Calculated properties

| Formula | Symmetry | System | Theory | Remark | Result |
|---|---|---|---|---|---|
| a-SiC:H (42 at.% H, Si40C44H60) | - | reaction Si-C + H2O → Si-OH + H-C of one molecule with one Si-C bond, at one 1.92 Å bond picked for a low transition state, with the attacked Si bonded to 1 H and 3 C, and the leaving C to 4 Si at angles of 82°, 110° and 130° to the bond, at the transition state | r2SCAN+rVV10 | the glass is a bond-switching model | r(Si_attacked–C_leaving) 2.55 Å; Si–O distance (attacked atom to the molecule's O) 1.81 Å; d(O_molecule–H_transferred) 0.98 Å; distance between the leaving C and the transferred H 2.35 Å |
| CH2CH(a) → C2H2(a) + H(a) on the Al-terminated (110) face of Al3Ti | - | - | rev-vdW-DF2 | this method missed its lab check | Ea from the adsorbed reactant 0.61 eV |
| non-crystalline InGaZnO4 | - | In atom (neighbours O at 2.16, 2.17, 2.19, 2.20, 2.29 and 2.33 Å; nearest metal Zn at 3.04 Å; 5.35 Å from the defect) at an O vacancy (charge +1; the missing O was bonded to 2 In and 1 Zn; nearest metals In at 1.9 Å, In at 1.9 Å, Zn at 2.9 Å, Zn at 3.4 Å and Ga at 3.6 Å) | DFT-r2SCAN | not checked against measurements; a learned potential made the glass; this method's Ga and In couplings were 30 to 70% too small in two measured radicals; the isotropic part lacks core polarization; this form is never the stable one in HSE06 | isotropic hyperfine parameter a for In-115 18.4 MHz; ¹¹⁵In hyperfine coupling tensor principal component (smallest in magnitude) 17.4 MHz; intermediate-magnitude principal value of the ¹¹⁵In hyperfine tensor 17.6 MHz; ¹¹⁵In A-tensor principal value (largest by absolute value) 20.2 MHz |
| wurtzite ZnO | P63mc | interstitial O, charge 0, C1 but nearly Cs symmetry, local vibrational mode: the highest of 4, mainly a stretch of O-O | DFT-r2SCAN | its lab check passed, but had no case like this | harm. freq. 934 cm^-1; harmonic wavenumber after ¹⁶O → ¹⁸O isotopic substitution of the defect's oxygen 908 cm^-1; localized-mode frequency in the harmonic approximation with an O at 1.47 Å from the defect's O labeled as ¹⁸O rather than ¹⁶O 908 cm^-1 |
| flat, clean (010) facet of FeB-structured HfSi | - | primitive surface unit cell | PBEsol + Boltzmann transport | the same calculation in r2SCAN missed its lab check on pure metals | degree of diffuse electron scattering, 1 - p (0 when purely specular) 0.357; dρ/d(1/t) per surface in the thick-film limit, averaged over transport directions 22.16 μΩ cm nm; surface-scattering contribution to the resistivity–thickness product per surface, thick-film limit, current along [001] 28.52 μΩ cm nm; surface-scattering contribution to the resistivity–thickness product per surface, thick-film limit, current along [100] 16.10 μΩ cm nm; fraction of drift momentum lost in electron scattering, 1 - p, before relaxation (0 if specular) 0.349; (ρ_film − ρ0)·t/2 for a thick film with two identical, totally diffuse surfaces 62.04 μΩ cm nm |
| Si•(O₂Si) dangling bond near the Si(001)/SiO2 boundary in interface model 2 | - | 0.9 Å into the amorphous SiO2 from interface 1, total charge 0, reaction: Si-H → bare Si + H in a nearby bond | DFT-r2SCAN | one path at one site in one model; the same calculation in HSE06 missed its lab check | total-energy change from initial to final state 2.62 eV |
| CH2CHCHO* + O* → CHCHCHO* + OH* step on the (111) surface of Cu | - | - | harmonic transition-state theory on r2SCAN+rVV10//rev-vdW-DF2 | the same calculation in rev-vdW-DF2 missed its lab check on barriers | log10 of the site-normalized forward rate constant in s⁻¹ at unit coverages, 200 °C 2.9; log10 of the site-normalized forward rate constant in s⁻¹ at unit coverages, 300 °C 4.7; log10 of the site-normalized forward rate constant in s⁻¹ at unit coverages, 400 °C 6.0; log10 kb (s⁻¹ per site, unit coverages) at 300 °C 4.1 |
| gaseous Mo(EtCp)(CO)2⁺ | - | singlet, rearranged, cation of: dicarbonyl(ethylcyclopentadienyl)molybdenum | ωB97M-V//ωB97X-D3(BJ) | a ground state's spin is unsure | ΔE_elec(triplet − singlet) 0.02 eV |
| Co(NO) adsorbed on Al/Co-terminated CoAl(110) | - | - | RPBE//rev-vdW-DF2 | the same calculation in rev-vdW-DF2 missed its lab check | formation energy ΔEf with respect to solid cobalt and gaseous NH3, H2O and H2 2.60 eV |
| O vacancy occupied by a single H atom in a-Ga2O3 | - | charge state 0, H bonded to two Ga atoms (1.69 and 1.72 Å), closest O 2.54 Å away from H | DFT-r2SCAN | a learned potential made the glass | net atomic charge of H from Bader analysis -0.43 e |
| amorphous In-Ga-Zn oxide (In:Ga:Zn = 4:1:1) | - | O atom (of a hydroxyl; neighbours Ga at 1.84 Å (which has 4 O), In at 2.20 Å (6 O); H at 0.967 Å; 0.97 Å from the defect) at interstitial H (charge -1; as a hydroxyl; nearest metals Ga at 2.5 Å, Zn at 2.7 Å, In at 2.7 Å, Zn at 3.1 Å and In at 3.2 Å) | HSE06 ΔSCF on r2SCAN geometries | a learned potential made the glass; it may ionize in a larger cell; metals trap two of the electrons, and in HSE06 such forms are almost never as stable as charge +1; without the cell's charged background, about 0.2 eV higher per unit of positive charge | EB(O 1s) − ⟨EB(O 1s, defect-free film)⟩ 2.01 eV |
| amorphous SiO2 with 4.1 OH/nm² | - | band of the antisymmetric C-H stretch of CH2 bonded to C and N (2 modes per cell) at the reacting site before the step O-H* + O-Hf(NEtMe)3* → (O)2Hf(NEtMe)2* + HNEtMe (earlier: Hf(NEtMe)4 binds at O-H and loses NEtMe as HNEtMe), supercell cross-section 1.5 nm² | rev-vdW-DF2 | not checked against measurements; one small patch, and a learned potential made the glass | infrared band strength per cell for out-of-plane polarisation 5.7 km/mol |